## Nb5OPt3 (#193)
DFT (r2SCAN) results
imaginary dielectric function ε_2 (interband only) at 0.5 eV: 109
imaginary dielectric function ε_2 (interband only) at 0.75 eV: 71
imaginary dielectric function ε_2 (interband only) at 1 eV: 46
imaginary dielectric function ε_2 (interband only) at 1.25 eV: 33
imaginary dielectric function ε_2 (interband only) at 1.5 eV: 31
imaginary dielectric function ε_2 (interband only) at 2 eV: 26

## ZrPdAgZn (F-43m)
DFT (r2SCAN) results
imaginary dielectric function ε_2 (interband only) at 0.5 eV: 102
imaginary dielectric function ε_2 (interband only) at 0.75 eV: 46
imaginary dielectric function ε_2 (interband only) at 1 eV: 24
imaginary dielectric function ε_2 (interband only) at 1.25 eV: 15
imaginary dielectric function ε_2 (interband only) at 1.5 eV: 12
imaginary dielectric function ε_2 (interband only) at 2 eV: 11

## Al4Au4Ba (#137)
DFT (r2SCAN) results
imaginary dielectric function ε_2 (interband only) at 3 eV: 12
imaginary dielectric function ε_2 (interband only) at 5 eV: 4.2

## Br6RhTl2 (#225)
r²SCAN+rVV10 results
imaginary dielectric function ε_2 (interband only) at 0.5 eV: 4.0
imaginary dielectric function ε_2 (interband only) at 0.75 eV: 2.4
imaginary dielectric function ε_2 (interband only) at 1 eV: 0.90
imaginary dielectric function ε_2 (interband only) at 1.25 eV: 0.23
imaginary dielectric function ε_2 (interband only) at 1.5 eV: 0.12
imaginary dielectric function ε_2 (interband only) at 2 eV: 0.83

## Ta2Fe3Ge (P63/mmc)
DFT (r2SCAN) results
imaginary dielectric function ε_2 (interband only) at 3 eV: 15
imaginary dielectric function ε_2 (interband only) at 5 eV: 10

## Ag2GaZn8 (#12)
DFT (r2SCAN) results
imaginary dielectric function ε_2 (interband only) at 3 eV: 9.7
imaginary dielectric function ε_2 (interband only) at 5 eV: 2.2

## Cu4NiZn5 (#123)
DFT (r2SCAN) results
imaginary dielectric function ε_2 (interband only) at 0.5 eV: 65
imaginary dielectric function ε_2 (interband only) at 0.75 eV: 26
imaginary dielectric function ε_2 (interband only) at 1 eV: 15
imaginary dielectric function ε_2 (interband only) at 1.25 eV: 8.4
imaginary dielectric function ε_2 (interband only) at 1.5 eV: 6.1
imaginary dielectric function ε_2 (interband only) at 2 eV: 4.8

## HfZr3As2P2 (P3m1)
DFT (r2SCAN) results
imaginary dielectric function ε_2 (interband only) at 0.5 eV: 50
imaginary dielectric function ε_2 (interband only) at 0.75 eV: 40
imaginary dielectric function ε_2 (interband only) at 1 eV: 34
imaginary dielectric function ε_2 (interband only) at 1.25 eV: 28
imaginary dielectric function ε_2 (interband only) at 1.5 eV: 23
imaginary dielectric function ε_2 (interband only) at 2 eV: 17